Calculated properties

## LaZn$_2$Pt$_3$ [Cmmm]
PBE results
remark: doubtful: it includes the strain energy of another functional's geometry
formation enthalpy: -0.77 eV atom⁻¹

## diamond-cubic Ge [Fd-3m], neutral Ge vacancy, 32-atom cell, from the pure elements
PBE results
remark: doubtful
formation enthalpy: 2.60 eV
experiment: Ge (Fd-3m): vacancy formation energy 2 eV (quenching)

## SnGeSi14 [Cm]
PBEsol0 results
calculated width of the largest electronic gap close to E$_F$: 1.324 eV
calculated E$_{LUMO}$ − E$_{HOMO}$: 1.324 eV

## TiS$_2$ [I4$_1$/amd], neutral native S interstitial, 24-atom cell, S-rich
rSCAN results
remark: doubtful: it includes the strain energy of another functional's geometry
formation enthalpy: 1.88 eV

## SnSiO$_4$ [I4$_1$/amd], (1 1 0) facet, 4.6 Å film
PBE+D3(BJ) results
remark: doubtful: it includes the strain energy of another functional's geometry
surface energy γ: 1.30 J m-2

## HfTiC2 [P4/mmm], O substituting for C (next to 2 Hf and 4 Ti), 1 in 16
PBEsol results
DOS within ~0.4 eV of E$_F$: 0.200 states/eV per atom

## spinel CdRh$_2$O$_4$
LDA results
volume per atom: 11.7 Å³/atom

## SrHfO$_3$ [Imma], F atom occupying an O lattice site (4-fold site), 8.33% F
r²SCAN results
a-axis length: 5.809 Å
cell length b: 8.079 Å
unit-cell edge length c: 5.845 Å
average distance from the dopant site to its 2 nearest neighbors: 2.204 Å
ΔV$_{atom}$/V$_{atom}$: 0.930 %

## GeSi$_5$N$_8$ [Pm], neutral vacant N site (site 8 of 8), 28-atom cell, from the pure elements
RPBE+D3 results
remark: doubtful: it includes the strain energy of another functional's geometry
formation enthalpy: 3.03 eV

## ScGa2AlO6 [R3]
SevenNet-0+D3(BJ) (machine-learned potential) results
G$_H$: 85.65 GPa
aggregate Young's modulus Y (VRH): 225.2 GPa
second-order elastic constant C$_{11}$: 349.1 GPa
second-order elastic constant C$_{12}$: 168.3 GPa
second-order elastic constant C$_{13}$: 124.2 GPa
second-order elastic constant C$_{33}$: 301.3 GPa

## SnGeO$_4$ [P-42$_1$m], (0 0 1) facet, 6.1 Å film
r²SCAN results
remark: doubtful: it includes the strain energy of another functional's geometry
surface energy γ: 1.35 J m-2

## SiO$_2$ [I-4]
PBE results
a-axis length: 8.841 Å
unit-cell edge length c: 5.061 Å

## WSiC$_2$ [R3m], (11-20) facet, 4.7 Å film
r²SCAN results
remark: doubtful: it includes the strain energy of another functional's geometry
surface energy γ: 2.04 J m-2

## ZnSiCS [R3m]
PBE+D3(BJ) results
DOS within ~0.2 eV of E$_F$: 0.222 states/eV per atom
⟨v$_F$⟩: 3.372 10⁵ m/s

## W$_2$Te$_3$S, freestanding sheet
r²SCAN results
formation enthalpy: -0.26 eV atom⁻¹

## Pb$_2$ZrTiO$_6$ [Imm2], neutral antisite Ti on the Zr sublattice, 40-atom cell, from the pure elements
PBEsol results
remark: doubtful: it includes the strain energy of another functional's geometry
formation enthalpy: 1.08 eV

## Ga$_3$Al$_2$PAs$_4$ [R3m], S atom occupying an As lattice site (site 4 of 4), 25% S
PBEsol results
remark: doubtful
net spin magnetization integrated over the cell: 0.124 μ_B
highest spin moment of any atom: 0.039 μ_B

## TaNbCN [R3m], O atom occupying a N lattice site, 14.3% O
PBEsol results
a-axis length: 3.128 Å
unit-cell edge length c: 15.42 Å
average distance from the dopant site to its 6 nearest neighbors: 2.355 Å
ΔV$_{atom}$/V$_{atom}$: 0.477 %

## TiRhCl6 [C2], sheet, 2 layers
LDA results
net magnetic moment μ: 0.12 μB per atom

## LuSc2N3 [Immm], (010) surface, 9.2 Å film
MACE-MPA-0+D3(BJ) (machine-learned potential) results
surface energy γ: 1.79 J m-2

## Ga$_2$Al$_3$P$_4$As [Cm], neutral vacant Ga site (site 1 of 2), 30-atom cell
PBEsol results
average outward relaxation of the first-neighbor shell around the defect: -0.120 Å
maximum host-atom displacement Δr$_{max}$: 0.130 Å

## rock-salt SiC [Fm-3m], B substituting for C, 1 in 27
PBEsol results
substitution energy: 1.11 eV

## MgCdZn$_2$O$_4$ [Pm], P atom occupying an O lattice site (next to 1 Cd, 2 Mg and 1 Zn), 1 in 16
PBEsol results
net spin magnetization integrated over the cell: 1 μ_B
highest spin moment of any atom: 0.227 μ_B

## WNbO4 [Cmmm], (010) surface, 10.6 Å film
PBEsol results
DOS within ~0.2 eV of E$_F$: 0.479 states/eV per atom

## Ba$_2$AlTaO$_6$ [Fm-3m], neutral vacant Ba site, 40-atom cell
HSE06+D3(BJ)-ATM results
remark: doubtful: the moment doesn't fit the electron count, so bands are partly filled on this k-mesh
calculated width of the largest electronic gap close to E$_F$: 5.093 eV
calculated E$_{LUMO}$ − E$_{HOMO}$: 0.000 eV
net spin magnetization integrated over the cell: 1 μ_B
highest spin moment of any atom: 0.049 μ_B

## Ti$_6$AlInN$_2$ [P4/mmm]
optB88-vdW results
remark: doubtful: it includes the strain energy of another functional's geometry
enthalpy of mixing ΔH$_{mix}$ from the Pm-3m end members Ti$_3$AlN and Ti$_3$InN: -0.048 meV atom⁻¹

## B2 AgSc [Pm-3m], (1 1 0) facet, 7.2 Å film
PBEsol results
electron work function: 3.59 eV

## Rb$_2$CdI$_2$Cl$_2$ [I4/mmm]
MS2 results
electron effective mass m*: 0.48 m₀

## HfCo, (110) surface slab, about 9 Å thick, with Ga for the outermost Hf
PBE results
calculated bandgap: 0.00 eV

## HfZr$_2$TiN$_4$ [R3m], C atom occupying a N lattice site (next to 3 Hf and 3 Ti), 1 in 16
PBE results
DOS within ~0.4 eV of E$_F$: 0.342 states/eV per atom

## NbC [F-43m]
PBE results
DOS within ~0.4 eV of E$_F$: 0.501 states/eV per atom

## GaAl3N4 [P-43m], neutral Ga vacancy, 32-atom cell, from the pure elements
PET-OMat-S+D3(BJ) (machine-learned potential) results
formation enthalpy: 7.86 eV